Simulation summary

- Ga1 In2 Zr1 (I4/mmm): DFT (PBEsol) bulk modulus 96 GPa